We ran BLYP on vanadium replacing La in anti-ThCr2Si2-type BiLa2O2 (1 in every 10 substituted) (remark: doubtful: it includes the strain energy of another functional's geometry) and found that its substitution energy is 4.28 eV.

When Fe substituting for W (12-fold site) in W in Pm-3n (1 in 32) is calculated with r2SCAN+rVV10, the substitution energy is 0.53 eV.

We ran r2SCAN+rVV10 on Ga replacing Pt in fluorite-type Al2Pt (1 in every 16 substituted) (remark: doubtful) and found that its substitution energy is 2.15 eV.

When Au replacing Cu in Mg2NiCu intermetallic in Fm-3m (1 in every 8 substituted) is calculated with r²SCAN, the substitution energy is -1.04 eV.

We ran r²SCAN on Ga replacing Al in Ta2Co2Al intermetallic in P4/mbm (1 in every 6 substituted) and found that its substitution energy is 0.30 eV.

We ran GGA-PBEsol on P substituting for C (next to 4 Si) in WSi2C3 in P3m1 (1 in 12) and found that its substitution energy is 0.93 eV.

We ran HSE on C replacing Zn in gahnite (Al2O4Zn) (1 in every 8 substituted) (remark: doubtful: it includes the strain energy of another functional's geometry) and found that its substitution energy is 7.48 eV.

When Se replacing Cl in ClNaO2 in C2/c (1 in every 6 substituted) is calculated with SevenNet-l3i5 (machine-learned potential), the substitution energy is -1.65 eV.

We ran PET-OMat-S (machine-learned potential) on S replacing Te (site 2 of 3) in a sheet of Ta2Te3 (tantalum telluride) (1 in every 18 substituted) and found that its substitution energy is -0.89 eV.

We ran r2SCAN+rVV10+SOC on Pb replacing Ga in GaGeN2Ti4 in P-6m2 (1 in every 4 substituted) (remark: doubtful) and found that its substitution energy is 1.21 eV.

We ran r²SCAN on As replacing Sb (8-fold site) in La3TiSb5 (lanthanum titanium antimonide) in P63/mcm (1 in every 20 substituted) and found that its substitution energy is -0.15 eV.

We ran HSE on Zn replacing Al in CaAuAl2 intermetallic in Cmcm (1 in every 16 substituted) and found that its substitution energy is 0.30 eV.

We ran r2SCAN+D3(BJ)-ATM on Ti substituting for Hf in HfGeO4 in P4/nbm (1 in 8) (remark: doubtful: it includes the strain energy of another functional's geometry) and found that its substitution energy is 2.54 eV.

We ran PET-OMAD-S (machine-learned potential) on As replacing Ge in CaAu2Ge2 (calcium gold germanide) in I4/mmm (1 in every 10 substituted) and found that its substitution energy is 0.13 eV.

When Br replacing Se (3-fold site) in a sheet of As2Se3 (1 in every 27 substituted) is calculated with mBEEF (remark: doubtful: it includes the strain energy of another functional's geometry), the substitution energy is -0.22 eV.

When Zr replacing Gd in ClGdH2O2 in P21/m (1 in every 4 substituted) is calculated with r²SCAN, the substitution energy is 2.37 eV.

When Pt substituting for Pd (next to 2 Cu, 3 In and 7 Pd) in Pd4CuIn in C2/m (1 in 24) is calculated with optB88-vdW (remark: doubtful: it includes the strain energy of another functional's geometry), the substitution energy is 0.11 eV.

We ran r2SCAN+D4 on Cl replacing S in Al2Cu2STe3 in C2 (1 in every 4 substituted) (remark: doubtful: it includes the strain energy of another functional's geometry) and found that its substitution energy is 2.04 eV.

When Sn replacing As (site 2 of 2) in As5Ca8S in I-4 (1 in every 10 substituted) is calculated with SevenNet-0 (machine-learned potential), the substitution energy is 1.50 eV.

When Cd substituting for Zn in a sheet of ZnMoO4 (1 in 6) is calculated with DFT-LDA (remark: doubtful: it includes the strain energy of another functional's geometry), the substitution energy is 0.91 eV.

When Ge replacing Si (next to 5 Si, 4 Ta and 1 W) in TaWSi4 (tantalum tungsten silicide) in C2/m (1 in every 24 substituted) is calculated with TM (remark: doubtful: it includes the strain energy of another functional's geometry), the substitution energy is 0.56 eV.

When Li replacing W in beta-P2W (1 in every 12 substituted) is calculated with HSE (remark: doubtful: it includes the strain energy of another functional's geometry), the substitution energy is 1.80 eV.

When Ga substituting for Si in SrRhGeSi2 in I4mm (1 in 10) is calculated with PET-MAD-S 1.6 (machine-learned potential), the substitution energy is -0.07 eV.

When P replacing Se (site 1 of 5) in S5Se5Ta2W3 in Cm (1 in every 15 substituted) is calculated with r2SCAN+D3(BJ), the substitution energy is 1.32 eV.

We ran GGA-PBEsol on Pb replacing Ga in spinel Ga2O4Zn (1 in every 8 substituted) and found that its substitution energy is 4.35 eV.

We ran HSE on Al replacing Si in C3Si2Ti in Imm2 (1 in every 10 substituted) (remark: doubtful: it includes the strain energy of another functional's geometry) and found that its substitution energy is 1.99 eV.

We ran GGA-PBEsol on In replacing Nb in fergusonite LuNbO4 in C2/c (1 in every 4 substituted) and found that its substitution energy is 8.54 eV.

When W replacing Zr in ZrNi2Si2 (zirconium nickel silicide) in P4/nmm (1 in every 8 substituted) is calculated with r²SCAN, the substitution energy is 3.45 eV.

When Re replacing Si in stishovite (O2Si) (1 in every 16 substituted) is calculated with GGA-PBEsol, the substitution energy is 6.47 eV.

When Zr replacing Sb (next to 6 Se) in Sb2Se2Te in R3m (1 in every 14 substituted) is calculated with MACE-MPA-0 (machine-learned potential) (remark: doubtful: it includes the strain energy of another functional's geometry), the substitution energy is -2.59 eV.

When Rh replacing Si in ThSi2-type Si2Y (1 in every 20 substituted) is calculated with r²SCAN, the substitution energy is -3.12 eV.

We ran HSE on Ge replacing S (site 3 of 3) in hexagonal Ga2S3 (1 in every 18 substituted) (remark: doubtful: it includes the strain energy of another functional's geometry) and found that its substitution energy is 2.15 eV.